DFT results

Crystal; Symmetry; System; Theory; Result
Ag2CdGeTe4; No. 82; -; HSEsol; "calculated least direct gap 0.83 eV; calculated band gap with spin-orbit coupling 0.57 eV; density 6.08 g/cm³; energy above competing phases -10 meV/atom"
HfZr5Si4; No. 83; (210) surface plane; r2SCAN; surface energy 2.28 J/m²
In2GeS; No. 122; -; HSE06 with spin-orbit coupling where it matters, over all directions; mean electron effective mass 0.06 electron masses
Ta4N5; No. 87; -; PBEsol; resistivity at 300 K 35.5 μΩ cm